According to harmonic transition-state theory on RPBE//rev-vdW-DF2, F–H bond scission of HF* to F* + H* over the Al/Ru termination of RuAl(110) has a base-10 logarithm of the forward reaction rate constant in s⁻¹ at 200 °C of 9.4, a base-10 logarithm of the forward reaction rate constant in s⁻¹ at 300 °C of 9.8, a base-10 logarithm of the forward reaction rate constant in s⁻¹ at 400 °C of 10.1, a log10 of the reverse rate constant in s⁻¹ at 300 °C, per site at unit coverages of 1.9 and a log10 of the reactive sticking coefficient at 300 °C of -3.7.

At the harmonic transition-state theory on r2SCAN+rVV10//rev-vdW-DF2 level, CH3OH* → CH3O* + H* on Ru(10-15) precovered with 8.9 CO/nm² (1.35 nm² cell) (remark: the same calculation in rev-vdW-DF2 missed its lab check on clean surfaces' barriers; the layer rearranges into a higher form than its reference, and a lower one may exist; the search may have missed a lower arrangement of the layer) shows a base-10 logarithm of the forward reaction rate constant in s⁻¹ at 200 °C of 7.5, a base-10 logarithm of the forward reaction rate constant in s⁻¹ at 300 °C of 8.5, a base-10 logarithm of the forward reaction rate constant in s⁻¹ at 400 °C of 9.3 and a log10 of the reverse rate constant in s⁻¹ at 300 °C, per site at unit coverages of 4.3.

According to harmonic transition-state theory on r2SCAN+rVV10//rev-vdW-DF2, CH3OH* → CH3O* + H* on Cp-precovered Ir(111) (1.9 Cp/nm²) (1.61 nm² cell) (remark: the same calculation in rev-vdW-DF2 missed its lab check on clean surfaces' barriers; the layer has a lower arrangement that the search missed) has a base-10 logarithm of the forward reaction rate constant in s⁻¹ at 200 °C of 7.0, a base-10 logarithm of the forward reaction rate constant in s⁻¹ at 300 °C of 7.8, a base-10 logarithm of the forward reaction rate constant in s⁻¹ at 400 °C of 8.3 and a log10 of the reverse rate constant in s⁻¹ at 300 °C, per site at unit coverages of 6.4.

According to harmonic transition-state theory on rev-vdW-DF2, the reaction CHCHCCHCHCHCO* → CHCHCCHCHCHC* + O* on Rh(100) (remark: this method missed its lab check on barriers) has a base-10 logarithm of the forward reaction rate constant in s⁻¹ at 200 °C of -2.6, a base-10 logarithm of the forward reaction rate constant in s⁻¹ at 300 °C of 0.1, a base-10 logarithm of the forward reaction rate constant in s⁻¹ at 400 °C of 2.0 and a log10 of the reverse rate constant in s⁻¹ at 300 °C, per site at unit coverages of 1.5.

At the harmonic transition-state theory on rev-vdW-DF2 level, the reaction CoCp(CO)2* → CoCp(CO)* + CO* on Si-terminated CoSi2(111) precovered with 8.1 H per nm² (1.49 nm² cell) (remark: this method missed its lab check on clean surfaces' barriers; the layer has a lower arrangement that the search missed; may be too fast, as any rise to the separated fragments isn't counted) shows a base-10 logarithm of the forward reaction rate constant in s⁻¹ at 200 °C of 5.7, a base-10 logarithm of the forward reaction rate constant in s⁻¹ at 300 °C of 6.9, a base-10 logarithm of the forward reaction rate constant in s⁻¹ at 400 °C of 7.7 and a log10 γ (reaction probability per gas-phase collision with the surface, no blocking by the layer, 300 °C) of -0.1.

According to harmonic transition-state theory on optB88-vdW//rev-vdW-DF2, the reaction Ni(iPr-amd)2* + H* → Ni(iPr-amd)* + HiPr-amd* on Ni/Si-terminated NiSi(010) (axes b < a < c) (HiPr-amd: N,N'-diisopropylacetamidine, iPr-amd: N,N'-diisopropylacetamidinate) (remark: the same calculation in rev-vdW-DF2 missed its lab check on barriers; the surface itself rearranges; the barrier may be far too high, as the path may not begin at the reactant's lowest pose; only an estimate, as no saddle converged) has a log10 of the forward reaction rate per site in s⁻¹ at unit coverages and 200 °C of -0.2, a log10 of the forward reaction rate per site in s⁻¹ at unit coverages and 300 °C of 2.1 and a log10 of the forward reaction rate per site in s⁻¹ at unit coverages and 400 °C of 3.7.

According to harmonic transition-state theory on RPBE//rev-vdW-DF2, Al(C2H5)Cl2* → AlCl2* + C2H5* on the Al/Cu-terminated η2-CuAl(001) surface, indexed with b < c < a has a base-10 logarithm of the forward reaction rate constant in s⁻¹ at 200 °C of 4.9, a base-10 logarithm of the forward reaction rate constant in s⁻¹ at 300 °C of 6.2, a base-10 logarithm of the forward reaction rate constant in s⁻¹ at 400 °C of 7.1, a log10 of the reverse rate constant in s⁻¹ at 300 °C, per site at unit coverages of 9.6 and a log10 of the reactive sticking coefficient at 300 °C of -1.3.

According to harmonic transition-state theory on r2SCAN+rVV10//rev-vdW-DF2, the reaction MoO2Br2* → MoO2Br* + Br* on Mo(321) precovered with 7.2 CH3 per nm² (1.11 nm² cell) (remark: the same calculation in rev-vdW-DF2 missed its lab check on clean surfaces' barriers; the layer rearranges into a higher form than its reference, and a lower one may exist; the search may have missed a lower arrangement of the layer; may be too fast, as any rise to the separated fragments isn't counted; further bonds break past the saddle) has a base-10 logarithm of the forward reaction rate constant in s⁻¹ at 200 °C of 4.8, a base-10 logarithm of the forward reaction rate constant in s⁻¹ at 300 °C of 6.2, a base-10 logarithm of the forward reaction rate constant in s⁻¹ at 400 °C of 7.2 and a log10 γ (reaction probability per gas-phase collision with the surface, no blocking by the layer, 300 °C) of 0.0.

At the harmonic transition-state theory on r2SCAN+rVV10//rev-vdW-DF2 level, Si2H6* → 2 SiH3* on Si-terminated TaSi2(10-12) with 7.9 CH3O/nm² preadsorbed (1.53 nm² cell) (remark: the same calculation in rev-vdW-DF2 missed its lab check on clean surfaces' barriers; the surface itself rearranges; the layer rearranges into a lower form than its reference; an adsorbed state may be short-lived; it may split as it lands; the layer has a lower arrangement that the search missed; counts from the reactant's rearranged layer; the top may be too high, as its layer is in a higher form than the reactant's; the search may have missed a lower arrangement of the layer; may include a further rebuilding of the surface) shows a base-10 logarithm of the forward reaction rate constant in s⁻¹ at 200 °C of -7.2, a base-10 logarithm of the forward reaction rate constant in s⁻¹ at 300 °C of -4.3 and a base-10 logarithm of the forward reaction rate constant in s⁻¹ at 400 °C of -2.2.

At the harmonic transition-state theory on optB88-vdW//rev-vdW-DF2 level, the reaction NiCp(NO)* → Ni(Cp)* + NO* on Al/Ni-terminated NiAl(110) precovered with 4.3 C2H5 per nm² (0.94 nm² cell) (remark: the same calculation in rev-vdW-DF2 missed its lab check on clean surfaces' barriers; the layer rearranges into a higher form than its reference, and a lower one may exist; the barrier may be too high, as the path starts above the reactants' lowest state; may be too fast, as any rise to the separated fragments isn't counted) shows a base-10 logarithm of the forward reaction rate constant in s⁻¹ at 200 °C of 4.6, a base-10 logarithm of the forward reaction rate constant in s⁻¹ at 300 °C of 6.1 and a base-10 logarithm of the forward reaction rate constant in s⁻¹ at 400 °C of 7.2.

According to harmonic transition-state theory on optB88-vdW//rev-vdW-DF2, the surface reaction CNH2_ads → CNH_ads + H_ads on single-crystal Pt(111) (remark: the same calculation in rev-vdW-DF2 missed its lab check on barriers) has a base-10 logarithm of the forward reaction rate constant in s⁻¹ at 200 °C of -1.8, a base-10 logarithm of the forward reaction rate constant in s⁻¹ at 300 °C of 0.7, a base-10 logarithm of the forward reaction rate constant in s⁻¹ at 400 °C of 2.4 and a log10 of the reverse rate constant in s⁻¹ at 300 °C, per site at unit coverages of 4.3.

According to harmonic transition-state theory on r2SCAN+rVV10//rev-vdW-DF2, the reaction Ti(N(CH3)2)2Cl2* → Ti(N(CH3)2)2Cl* + Cl* on Si-terminated C54-TiSi2(111) precovered with 5.1 I per nm² (1.36 nm² cell) (remark: the same calculation in rev-vdW-DF2 missed its lab check on clean surfaces' barriers; the barrier may be too high, as the path starts above the reactants' lowest state; the layer rearranges into a higher form than its reference, and a lower one may exist; may be too fast, as any rise to the separated fragments isn't counted) has a base-10 logarithm of the forward reaction rate constant in s⁻¹ at 200 °C of 7.8, a base-10 logarithm of the forward reaction rate constant in s⁻¹ at 300 °C of 8.5 and a base-10 logarithm of the forward reaction rate constant in s⁻¹ at 400 °C of 9.0.

At the harmonic transition-state theory on RPBE//rev-vdW-DF2 level, the reaction C2H5* → CH3CH* + H* on Hf/N-terminated HfN(100) shows a base-10 logarithm of the forward reaction rate constant in s⁻¹ at 200 °C of -1.8, a base-10 logarithm of the forward reaction rate constant in s⁻¹ at 300 °C of 0.8, a base-10 logarithm of the forward reaction rate constant in s⁻¹ at 400 °C of 2.6 and a log10 of the reverse rate constant in s⁻¹ at 300 °C, per site at unit coverages of 6.8.

At the harmonic transition-state theory on optB88-vdW//rev-vdW-DF2 level, the reaction SiH* → H* + Si* on Si-terminated Mo3Si(110) precovered with 4.4 Cl per nm² (1.35 nm² cell) (remark: the same calculation in rev-vdW-DF2 missed its lab check on clean surfaces' barriers) shows a base-10 logarithm of the forward reaction rate constant in s⁻¹ at 200 °C of 8.9, a base-10 logarithm of the forward reaction rate constant in s⁻¹ at 300 °C of 9.7, a base-10 logarithm of the forward reaction rate constant in s⁻¹ at 400 °C of 10.2 and a log10 of the reverse rate constant in s⁻¹ at 300 °C, per site at unit coverages of 11.5.